DFT results

Crystal, System, Theory, Result
the second transition state in the aqueous cleavage of the Si-O bond of Si(OH)2-O in the ring Si(OH)2O(SiH2O)4 (a cluster model of SiO2) by HF with H3PO4, "3 further explicit waters, etchant at 1 mol/L, its parts already together, associative path; at this point: H transfer", ωB97M-V/SMD//B3LYP-D4, Wiberg bond index of the Si–O bond to the leaving group 0.42; IAO net charge q(Si) of the central atom 1.93 e; leaving O atom charge (IAO) -0.91 e
"second transition state for breaking the Si-O bond between Si(CH3)(OH)2 and OSiH3 by OH⁻ ion in water, in a cluster model of a low-k organosilicate", "6 further explicit waters, etchant at 1 mol/L, associative path; at this point: Si-O breaks", ωB97M-V/SMD//B3LYP-D4, Wiberg bond index of the Si–O bond to the leaving group 0.26; IAO net charge q(Si) of the central atom 1.78 e; leaving O atom charge (IAO) -1.03 e
transition state in the aqueous cleavage of the Si-O bond of Si(CH3)2-O in the ring Si(CH3)2O(SiH2O)2 (a cluster model of a low-k organosilicate) by H3PO4, "3 further explicit waters, etchant at 1 mol/L, direct path with no adduct; at this point: Si-O forms, Si-O breaks and 3 H transfers", ωB97M-V/SMD//B3LYP-D4, Wiberg bond index of the Si–O bond to the leaving group 0.45; IAO net charge q(Si) of the central atom 1.62 e; leaving O atom charge (IAO) -1.00 e; Wiberg bond order (WBO) of the forming silicon–oxygen bond 0.38
third intermediate in the aqueous cleavage of the Si-O bond of SiF3-OB(OH)2 (a cluster model of borosilicate glass) by acid hydrolysis with H3O⁺, "3 further explicit waters, etchant at 1 mol/L, associative path; at this point: adduct", ωB97M-V/SMD//B3LYP-D4, Wiberg bond index of the Si–O bond to the leaving group 0.36
second transition state in the aqueous cleavage of the Si-O bond of SiF3-OAl(OH)2(H2O) (a cluster model of a silicate of Al) by HF2⁻, "3 further explicit waters, etchant at 1 mol/L, associative path; at this point: 2 H transfers", ωB97M-V/SMD//B3LYP-D4, Wiberg bond index of the Si–O bond to the leaving group 0.63; IAO net charge q(Si) of the central atom 2.06 e; leaving O atom charge (IAO) -0.93 e
the first intermediate in the aqueous cleavage of the Si-O bond of SiF3-OSn(OH)3 (a cluster model of a silicate of Sn) by water, "3 further explicit waters, in pure water, associative path; at this point: adduct", ωB97M-V/SMD//B3LYP-D4, Wiberg bond index of the Si–O bond to the leaving group 0.82; IAO net charge q(Si) of the central atom 2.01 e; leaving O atom charge (IAO) -1.06 e
second TS of NH3-promoted hydrolytic Si–O bond scission in aqueous Si(OH)F2-OSi(OH)3 (a molecular model of SiO2), "3 further explicit waters, etchant at 1 mol/L, associative path; at this point: Si-O breaks", ωB97M-V/SMD//B3LYP-D4, Wiberg bond index of the Si–O bond to the leaving group 0.13; IAO net charge q(Si) of the central atom 2.01 e; leaving O atom charge (IAO) -1.05 e
second transition state in the aqueous cleavage of the Si-O bond of Si(OSiH3)3-OSiH3 (a cluster model of SiO2) by HF with HCl, "3 further explicit waters, etchant at 1 mol/L, its parts already together, associative path; at this point: H transfer", ωB97M-V/SMD//B3LYP-D4, Wiberg bond index of the Si–O bond to the leaving group 0.46; IAO net charge q(Si) of the central atom 1.90 e; leaving O atom charge (IAO) -0.91 e
the third transition state in the aqueous cleavage of the Si-O bond of Si(OH)2F-OSi(OH)3 (a cluster model of SiO2) by HF, "2 further explicit waters, etchant at 1 mol/L, associative path; at this point: Si-O breaks", ωB97M-V/SMD//B3LYP-D4, Wiberg bond index of the Si–O bond to the leaving group 0.26; IAO net charge q(Si) of the central atom 2.00 e; leaving O atom charge (IAO) -0.87 e
fourth transition state in the aqueous cleavage of the Si-O bond of Si(OH)F2-OSiH3 (a cluster model of SiO2) by acid hydrolysis with H3O⁺, "4 further explicit waters, etchant at 1 mol/L, associative path; at this point: Si-O breaks", ωB97M-V/SMD//B3LYP-D4, Wiberg bond index of the Si–O bond to the leaving group 0.23; IAO net charge q(Si) of the central atom 2.01 e; leaving O atom charge (IAO) -0.87 e
third transition state in the aqueous cleavage of the Si-O bond of Si(CH3)2F-OSiH3 (a cluster model of a low-k organosilicate) by water, "3 further explicit waters, in pure water, associative path; at this point: Si-O breaks and H transfer", ωB97M-V/SMD//B3LYP-D4, Wiberg bond index of the Si–O bond to the leaving group 0.38; IAO net charge q(Si) of the central atom 1.71 e; leaving O atom charge (IAO) -0.96 e
first intermediate in the aqueous cleavage of the Si-O bond of Si(OSiH3)3-OH (a cluster model of SiO2) by water (helped by H2PO4⁻), "3 further explicit waters, etchant at 1 mol/L, associative path; at this point: adduct", ωB97M-V/SMD//B3LYP-D4, Wiberg bond index of the Si–O bond to the leaving group 0.66; IAO net charge q(Si) of the central atom 1.87 e; leaving O atom charge (IAO) -0.84 e
the intermediate in the aqueous cleavage of the Si-O bond of Si((CH2)3NH2)(OH)2-OSiH3 (a cluster model of a low-k film or a silane's monolayer) by water (helped by H3PO4), "3 further explicit waters, etchant at 1 mol/L, associative path; at this point: adduct", ωB97M-V/SMD//B3LYP-D4, Wiberg bond index of the Si–O bond to the leaving group 0.55; IAO net charge q(Si) of the central atom 1.78 e; leaving O atom charge (IAO) -1.04 e
aqueous Si–O cleavage intermediate of Si(OSiH3)(OH)2-OSiH3 (cluster model for SiO2) with H3PO4 as the attacking reagent, "no further explicit waters, etchant at 1 mol/L, associative path; at this point: adduct", ωB97M-V/SMD//B3LYP-D4, Wiberg bond index of the Si–O bond to the leaving group 0.31; IAO net charge q(Si) of the central atom 1.90 e; leaving O atom charge (IAO) -0.81 e
second transition state in the aqueous cleavage of the Si-O bond of Si(C6H5)(OH)2-OSiH3 (a cluster model of a low-k film or a silane's monolayer) by water (helped by H3PO4), "3 further explicit waters, etchant at 1 mol/L, associative path; at this point: 2 H transfers", ωB97M-V/SMD//B3LYP-D4, Wiberg bond index of the Si–O bond to the leaving group 0.48; IAO net charge q(Si) of the central atom 1.75 e; leaving O atom charge (IAO) -0.99 e
first transition state in the aqueous cleavage of the Si-O bond of Si(NH2)3-OSiH3 (a cluster model of silicon oxynitride) by H2PO4⁻, "3 further explicit waters, etchant at 1 mol/L, associative path; at this point: Si-O forms and H transfer", ωB97M-V/SMD//B3LYP-D4, Wiberg bond index of the Si–O bond to the leaving group 0.68; IAO net charge q(Si) of the central atom 1.80 e; leaving O atom charge (IAO) -1.02 e; Wiberg bond order (WBO) of the forming silicon–oxygen bond 0.19
third transition state of the Si-O bond rupture mechanism in the wet etching of SiO2 by aqueous HF2⁻ (cluster model SiF3-OSiH3), "2 further explicit waters, etchant at 1 mol/L, associative path; at this point: 2 H transfers", ωB97M-V/SMD//B3LYP-D4, Wiberg bond index of the Si–O bond to the leaving group 0.56; IAO net charge q(Si) of the central atom 1.98 e; leaving O atom charge (IAO) -1.04 e
the second intermediate in the aqueous cleavage of the Si-O bond of Si(OSiH3)(OH)2-OSiH3 (a cluster model of SiO2) by water, "2 further explicit waters, in pure water, associative path; at this point: adduct", ωB97M-V/SMD//B3LYP-D4, Wiberg bond index of the Si–O bond to the leaving group 0.52; IAO net charge q(Si) of the central atom 1.86 e; leaving O atom charge (IAO) -1.01 e
"first TS of the aqueous Si(OSiH3)F2-OSiH3 + H3PO4 reaction (Si-O bond breaking, cluster model of SiO2)", "1 further explicit water, etchant at 1 mol/L, associative path; at this point: Si-O forms", ωB97M-V/SMD//B3LYP-D4, Wiberg bond index of the Si–O bond to the leaving group 0.72; IAO net charge q(Si) of the central atom 2.00 e; leaving O atom charge (IAO) -1.02 e; Wiberg bond order (WBO) of the forming silicon–oxygen bond 0.22
second intermediate in the aqueous cleavage of the Si-O bond of Si(OSiH3)2F-OSiH3 (a cluster model of SiO2) by HF with H3O⁺, "3 further explicit waters, etchant at 1 mol/L, its parts already together, associative path; at this point: adduct", ωB97M-V/SMD//B3LYP-D4, Wiberg bond index of the Si–O bond to the leaving group 0.73; leaving O atom charge (IAO) -1.01 e
fifth intermediate in the aqueous cleavage of the Si-O bond of Si(NH2)2(OH)-OSiH3 (a cluster model of silicon oxynitride) by HF with H3PO4, "3 further explicit waters, etchant at 1 mol/L, its parts already together, associative path; at this point: adduct", ωB97M-V/SMD//B3LYP-D4, Wiberg bond index of the Si–O bond to the leaving group 0.41; IAO net charge q(Si) of the central atom 1.84 e; leaving O atom charge (IAO) -0.86 e; bond order (Wiberg) of the new Si–F linkage 0.52
intermediate species in Si–O bond rupture through attack of OH⁻ on SiF3-OSiH3 (a molecular model of SiO2) in aqueous medium, "no further explicit waters, etchant at 1 mol/L, associative path; at this point: adduct", ωB97M-V/SMD//B3LYP-D4, Wiberg bond index of the Si–O bond to the leaving group 0.67; IAO net charge q(Si) of the central atom 2.00 e; leaving O atom charge (IAO) -1.03 e
second transition state in the aqueous cleavage of the Si-O bond of Si(OH)3-OH by HF, "6 further explicit waters, etchant at 1 mol/L, associative path; at this point: H transfer", ωB97M-V/SMD//B3LYP-D4, Wiberg bond index of the Si–O bond to the leaving group 0.48; IAO net charge q(Si) of the central atom 1.91 e; leaving O atom charge (IAO) -0.79 e
the first transition state in the aqueous cleavage of the Si-O bond of Si(CH2CH2CF3)(CH3)2-OSiH3 (a cluster model of a silylated oxide or low-k film) by F⁻, "3 further explicit waters, etchant at 1 mol/L, associative path; at this point: Si-F forms", ωB97M-V/SMD//B3LYP-D4, Wiberg bond index of the Si–O bond to the leaving group 0.56; IAO net charge q(Si) of the central atom 1.54 e; leaving O atom charge (IAO) -1.01 e; Wiberg bond order (WBO) of the forming silicon–fluorine bond 0.17